crystal & case & theory & remark & mean effective coordination number (ECoN) of Hf & average Hf bond length [angstrom] & average Bader charge of Hf [e] & average change in bond vectors far from the dopants [angstrom] \\
\hline
a free-standing (101) film of 6 cation layers cut from anatase (I41/amd) TiO2 & 2×1 cell, bare, doped with 1 Hf for Ti per 39 Å² cell, dopants in the middle layers & r2SCAN+rVV10 & not checked against measurements & 6.0 & 2.039 & 2.63 & 0.01 \\